{"formula": "SrNiSn3", "sg": "I4mm", "xc": "r2SCAN meta-GGA", "shear modulus [GPa]": 29, "Young's modulus [GPa]": 75}
{"formula": "La4Pd3Sn", "sg": "Pmm2, orthorhombic", "xc": "r2SCAN meta-GGA", "shear modulus [GPa]": 18, "Young's modulus [GPa]": 51}